Q: What does DFT (PBEsol) give for Te incorporated on the P sublattice (Te_P) in Na3AlP2 [Ibam] (Te doping level: 6.25%) (remark: doubtful: the moment doesn't fit the electron count, so bands are partly filled on this k-mesh)?
A: The total spin moment per cell is 0.501 μB and the max. atomic spin moment ms is 0.023 μB.